Simulation summary

GGA-PBEsol predicts that MoIr2Co (space group Amm2, No. 38) has a ΔEf of -0.26 eV atom⁻¹.
SCAN predicts that CaScS2 (space group R-3m) has a ΔEf of -2.26 eV atom⁻¹.
rVV10 predicts that SiSe2 (space group P-3m1, No. 164) has a ΔEf of -0.23 eV atom⁻¹. Experiment gives SiSe2 (phase not stated) a formation enthalpy of -177.6 kJ/mol (single crystal, 298.15 K, fluorine combustion calorimetry).
SevenNet-l3i5 (machine-learned potential) gives BaZrAs2 (space group P63/mmc, No. 194) a ΔEf of -1.10 eV atom⁻¹.
r²SCAN predicts that In3AlP2Sb2 (space group Amm2, No. 38) has a ΔEf of -0.28 eV atom⁻¹.
LDA predicts that C6H22Br4N2Sn (space group P-1, No. 2) (remark: doubtful: it includes the strain energy of another functional's geometry) has a ΔEf of -0.47 eV atom⁻¹.
rVV10 gives VMoSe4 (space group Cm, No. 8) a ΔEf of -0.59 eV atom⁻¹.
AM05 gives Ta2Pd3Au4 (space group C2/m, No. 12) (remark: doubtful: it includes the strain energy of another functional's geometry) a ΔEf of -0.27 eV atom⁻¹.